DFT results

hexagonal CNb2Zn (P6_3/mmc) by hybrid DFT (HSE06) (remark: without LO-TO splitting) -> highest zone-center phonon frequency 677 cm⁻¹